{"compound": "intermetallic AgCu2Al2", "space_group": "P4/mbm", "method": "PBEsol", "lowest optical phonon at the zone centre (negative if imaginary) [cm⁻¹]": 29.64}